transition-state theory on r2SCAN+rVV10 run on α-cristobalite SiO2 cut along the (101) plane and hydroxylated to 4.9 Q³ Si–OH groups per nm², etch step (*NH)SiF(CH3)2 + HF(g) + H2O(g) → *NH2 + H2O(g) + SiF2(CH3)2(g) (HF breaking the last Si-N back bond, with H2O as the proton's relay), cell area 1.63 nm² (remark: this method missed its lab check on barriers; a higher saddle may lie on the way; the products lie above the transition state) finished: log₁₀ of the surface reaction rate constant k (s⁻¹) from the adsorbed state at 25 °C = 0.8, log₁₀ of the surface reaction rate constant k (s⁻¹) from the adsorbed state at 250 °C = 5.7, log₁₀ of the surface reaction rate constant k (s⁻¹) from the adsorbed state at 600 °C = 8.3
transition-state theory on r2SCAN+rVV10 run on α-Al2O3(0001) hydroxylated to 15.3 bridging OH/nm², reaction O-H* + Zr(OMe)4 → O-Zr(OMe)3* + MeOH (first ligand exchange), cell area 1.37 nm² (remark: this method missed its lab check on barriers; the products lie above the transition state) finished: log10 k for the surface reaction of the adsorbed reactant (k in s⁻¹, 100 °C) = 9.1, log10 k for the surface reaction of the adsorbed reactant (k in s⁻¹, 200 °C) = 10.0, log10 k for the surface reaction of the adsorbed reactant (k in s⁻¹, 300 °C) = 10.5, log10 k for the surface reaction of the adsorbed reactant (k in s⁻¹, 400 °C) = 10.9